Simulation summary

With DFT (r2SCAN), we obtain for LiBaRhF6 (P312, #149) a hydrostatic piezoelectric coefficient of 0.0 pC/N, a largest piezoelectric shear coefficient of 7.2 pC/N and a largest coupling of a shear thickness vibration of 0.7 %. Calculations on NaOH·H2O (Cc, #9) with DFT (r2SCAN) yield a hydrostatic piezoelectric coefficient of 31.0 pC/N, a largest piezoelectric shear coefficient of 88.6 pC/N and a largest coupling of a shear thickness vibration of 45.9 %. Calculations on SmInO3 (P63cm, #185) with DFT (r2SCAN) yield a hydrostatic piezoelectric coefficient of 0.0 pC/N, a least principal strain coefficient in a field along the polar axis of -0.3 pC/N, a largest piezoelectric shear coefficient of 0.6 pC/N and a largest coupling of a shear thickness vibration of 0.0 %. With DFT (r2SCAN), we obtain for NaSrCoH6 (F-43m, #216) a hydrostatic piezoelectric coefficient of 0.0 pC/N, a largest piezoelectric shear coefficient of 7.7 pC/N and a largest coupling of a shear thickness vibration of 2.2 %. Calculations on Nd3GaO6 (Cmc21, #36) with DFT (r2SCAN) yield a hydrostatic piezoelectric coefficient of 0.8 pC/N, a least principal strain coefficient in a field along the polar axis of -0.8 pC/N, a largest piezoelectric shear coefficient of 6.6 pC/N and a largest coupling of a shear thickness vibration of 1.5 %. Calculations on trisodium trithioarsenite (Na3AsS3) (R3c, #161) with DFT (r2SCAN) yield a hydrostatic piezoelectric coefficient of 23.1 pC/N, a least principal strain coefficient in a field along the polar axis of -5.0 pC/N, a largest piezoelectric shear coefficient of 29.3 pC/N and a largest coupling of a shear thickness vibration of 8.6 %. Calculations on CsClO3 (R3m) with DFT (r2SCAN) yield a hydrostatic piezoelectric coefficient of 5.2 pC/N, a least principal strain coefficient in a field along the polar axis of 0.4 pC/N, a largest piezoelectric shear coefficient of 11.4 pC/N and a largest coupling of a shear thickness vibration of 2.1 %. Calculations on CaLaN2H (R3m) with r2SCAN+rVV10 yield a hydrostatic piezoelectric coefficient of 0.9 pC/N, a least principal strain coefficient in a field along the polar axis of -1.7 pC/N, a largest piezoelectric shear coefficient of 56.4 pC/N and a largest coupling of a shear thickness vibration of 23.6 %. With r2SCAN+rVV10, we obtain for Cs4MgGe3Cl12 (R3m, #160) a hydrostatic piezoelectric coefficient of 53.0 pC/N, a least principal strain coefficient in a field along the polar axis of 13.4 pC/N, a largest piezoelectric shear coefficient of 64.2 pC/N and a largest coupling of a shear thickness vibration of 21.2 %. With DFT (r2SCAN), we obtain for Na2CdSiO4 (Pmn21, #31) a hydrostatic piezoelectric coefficient of 0.7 pC/N, a least principal strain coefficient in a field along the polar axis of -7.9 pC/N, a largest piezoelectric shear coefficient of 17.9 pC/N and a largest coupling of a shear thickness vibration of 16.9 %. Calculations on Na4Li3Mo3O12Cl (P-43n, #218) with DFT (r2SCAN) yield a hydrostatic piezoelectric coefficient of 0.0 pC/N, a largest piezoelectric shear coefficient of 2.5 pC/N and a largest coupling of a shear thickness vibration of 0.2 %. Calculations on Na6CdTe4 (P63mc) with r2SCAN+rVV10 yield a hydrostatic piezoelectric coefficient of 6.6 pC/N, a least principal strain coefficient in a field along the polar axis of -7.7 pC/N, a largest piezoelectric shear coefficient of 25.4 pC/N and a largest coupling of a shear thickness vibration of 6.4 %. With DFT (r2SCAN), we obtain for wurtzite MgS (P63mc) a hydrostatic piezoelectric coefficient of 1.2 pC/N, a least principal strain coefficient in a field along the polar axis of -5.6 pC/N, a largest piezoelectric shear coefficient of 15.9 pC/N and a largest coupling of a shear thickness vibration of 9.3 %. Calculations on zirconium oxysulfate (ZrO(SO4)) (I-4m2, #119) with DFT (r2SCAN) yield a hydrostatic piezoelectric coefficient of 0.0 pC/N, a largest piezoelectric shear coefficient of 18.8 pC/N and a largest coupling of a shear thickness vibration of 6.0 %. With DFT (r2SCAN), we obtain for lead difluoride (PbF2) (Amm2, #38) a hydrostatic piezoelectric coefficient of 38.4 pC/N, a least principal strain coefficient in a field along the polar axis of -16.2 pC/N, a largest piezoelectric shear coefficient of 55.4 pC/N and a largest coupling of a shear thickness vibration of 11.4 %. Calculations on LuCuS2 (P3m1, #156) with DFT (r2SCAN) yield a hydrostatic piezoelectric coefficient of 1.2 pC/N, a least principal strain coefficient in a field along the polar axis of 0.4 pC/N, a largest piezoelectric shear coefficient of 8.2 pC/N and a largest coupling of a shear thickness vibration of 1.7 %. With DFT (r2SCAN), we obtain for ordered Zr0.5Ti0.5O2 (P21212, #18) a hydrostatic piezoelectric coefficient of 0.0 pC/N, a largest piezoelectric shear coefficient of 6.2 pC/N and a largest coupling of a shear thickness vibration of 0.2 %. Calculations on Sr2SiS4 (P21, #4) with DFT (r2SCAN) yield a hydrostatic piezoelectric coefficient of 26.6 pC/N, a least principal strain coefficient in a field along the polar axis of -11.3 pC/N, a largest piezoelectric shear coefficient of 43.6 pC/N and a largest coupling of a shear thickness vibration of 16.3 %. Calculations on β-Li3PO4 (Pmn21) with DFT (r2SCAN) yield a hydrostatic piezoelectric coefficient of 0.2 pC/N, a least principal strain coefficient in a field along the polar axis of -3.3 pC/N, a largest piezoelectric shear coefficient of 8.2 pC/N and a largest coupling of a shear thickness vibration of 6.7 %. Calculations on Sm3TaO7 (Ama2, #40) with DFT (r2SCAN) yield a hydrostatic piezoelectric coefficient of 26.0 pC/N, a least principal strain coefficient in a field along the polar axis of -8.2 pC/N, a largest piezoelectric shear coefficient of 36.1 pC/N and a largest coupling of a shear thickness vibration of 19.1 %. Calculations on Ba4OI3Cl3 (P63mc) with r2SCAN+rVV10 yield a hydrostatic piezoelectric coefficient of 13.9 pC/N, a least principal strain coefficient in a field along the polar axis of -9.7 pC/N, a largest piezoelectric shear coefficient of 37.4 pC/N and a largest coupling of a shear thickness vibration of 13.5 %. With DFT (r2SCAN), we obtain for LiNbO3-type ZnTiO3 (R3c) a hydrostatic piezoelectric coefficient of 8.8 pC/N, a least principal strain coefficient in a field along the polar axis of -1.1 pC/N, a largest piezoelectric shear coefficient of 38.5 pC/N and a largest coupling of a shear thickness vibration of 18.8 %. Calculations on Na3TbCl6 (R3, #146) with DFT (r2SCAN) yield a hydrostatic piezoelectric coefficient of 1.1 pC/N, a least principal strain coefficient in a field along the polar axis of -1.3 pC/N, a largest piezoelectric shear coefficient of 4.1 pC/N and a largest coupling of a shear thickness vibration of 0.3 %. With DFT (r2SCAN), we obtain for α-quartz germanium oxide a hydrostatic piezoelectric coefficient of 0.0 pC/N, a largest piezoelectric shear coefficient of 13.5 pC/N and a largest coupling of a shear thickness vibration of 6.8 %. With DFT (r2SCAN), we obtain for KNa2(IO3)3 (P3c1, #158) a hydrostatic piezoelectric coefficient of 26.0 pC/N, a least principal strain coefficient in a field along the polar axis of -6.1 pC/N, a largest piezoelectric shear coefficient of 34.3 pC/N and a largest coupling of a shear thickness vibration of 15.3 %. Calculations on ordered Rb0.5Li0.5F (I-42d, #122) with DFT (r2SCAN) yield a hydrostatic piezoelectric coefficient of 0.0 pC/N, a largest piezoelectric shear coefficient of 106.6 pC/N and a largest coupling of a shear thickness vibration of 30.3 %. With DFT (r2SCAN), we obtain for PbB2O2F4 (P1) a hydrostatic piezoelectric coefficient of 21.4 pC/N, a largest piezoelectric shear coefficient of 31.8 pC/N and a largest coupling of a shear thickness vibration of 12.2 %. With DFT (r2SCAN), we obtain for CeHfO4 (P21) a hydrostatic piezoelectric coefficient of 11.0 pC/N, a least principal strain coefficient in a field along the polar axis of -5.6 pC/N, a largest piezoelectric shear coefficient of 16.3 pC/N and a largest coupling of a shear thickness vibration of 3.5 %. With DFT (r2SCAN), we obtain for NaAs3F10 (P63, #173) a hydrostatic piezoelectric coefficient of 13.8 pC/N, a least principal strain coefficient in a field along the polar axis of 0.3 pC/N, a largest piezoelectric shear coefficient of 40.2 pC/N and a largest coupling of a shear thickness vibration of 11.4 %. With DFT (r2SCAN), we obtain for K4Al3Si3O12Cl sodalite a hydrostatic piezoelectric coefficient of 0.0 pC/N, a largest piezoelectric shear coefficient of 0.2 pC/N and a largest coupling of a shear thickness vibration of 0.0 %. Calculations on KLaSiS4 (P21, #4) with DFT (r2SCAN) yield a hydrostatic piezoelectric coefficient of 13.8 pC/N, a least principal strain coefficient in a field along the polar axis of -6.5 pC/N, a largest piezoelectric shear coefficient of 21.2 pC/N and a largest coupling of a shear thickness vibration of 4.4 %. With r2SCAN+rVV10, we obtain for Ba4OI6 (P63mc, #186) a hydrostatic piezoelectric coefficient of 1.6 pC/N, a least principal strain coefficient in a field along the polar axis of -2.7 pC/N, a largest piezoelectric shear coefficient of 7.1 pC/N and a largest coupling of a shear thickness vibration of 0.8 %.